Computed values

Calculations on Ba2LiO2F [R-3m, no. 166] with PBEsol yield a lowest q = 0 optical phonon frequency ν_opt (minus sign if imaginary) of 40.50 cm-1, an average high-frequency dielectric constant of 3.170, a directionally averaged long-wavelength refractive index of 1.781 and an extraordinary minus ordinary refractive index of -0.189.
With PET-OMat-S (machine-learned potential), we obtain for Ga5Al3Sb6As2 [Cm, no. 8] a lowest q = 0 optical phonon frequency ν_opt (minus sign if imaginary) of 42.91 cm-1.
Calculations on lead lutetium oxide (Pb2Lu2O5) [P4/mmm, no. 123] with SOGGA yield a lowest q = 0 optical phonon frequency ν_opt (minus sign if imaginary) of -113.9 cm-1.
Calculations on Cs2SnF2Br2Cl2 [Fmmm] with PET-MAD-S 1.6 (machine-learned potential) yield a lowest q = 0 optical phonon frequency ν_opt (minus sign if imaginary) of -32.23 cm-1.
Calculations on CoPtNi2Al4 [I4mm] with HSE06 yield a lowest q = 0 optical phonon frequency ν_opt (minus sign if imaginary) of 116.6 cm-1.
Calculations on HfZr2Pd4Ge2Si2 [Immm, no. 71] with PBEsol yield a lowest q = 0 optical phonon frequency ν_opt (minus sign if imaginary) of 67.64 cm-1.
With MACE-MPA-0 (machine-learned potential), we obtain for lanthanum cobalt nickel carbide (La2CoNiC) [P4/mmm, no. 123] a lowest q = 0 optical phonon frequency ν_opt (minus sign if imaginary) of -44.09 cm-1.
Calculations on Ba2MgS3 [P-3m1] with SevenNet-0 (machine-learned potential) yield a lowest q = 0 optical phonon frequency ν_opt (minus sign if imaginary) of 31.79 cm-1.
With PET-MAD-S 1.6 (machine-learned potential), we obtain for lanthanum silver bismuth fluoride (LaAgBiF) [P4/nmm, no. 129] a lowest q = 0 optical phonon frequency ν_opt (minus sign if imaginary) of 48.88 cm-1.
With PET-OMat-S (machine-learned potential), we obtain for strontium lithium palladium antimonide (Sr2LiPd4Sb3) [P-4m2, no. 115] a lowest q = 0 optical phonon frequency ν_opt (minus sign if imaginary) of 13.01 cm-1.
Calculations on Nb2Ru intermetallic [I4/mcm, no. 140] with SevenNet-l3i5 (machine-learned potential) yield a lowest q = 0 optical phonon frequency ν_opt (minus sign if imaginary) of 61.98 cm-1.
Calculations on CuBS2 [P21, no. 4] with PBEsol yield a lowest q = 0 optical phonon frequency ν_opt (minus sign if imaginary) of 97.79 cm-1.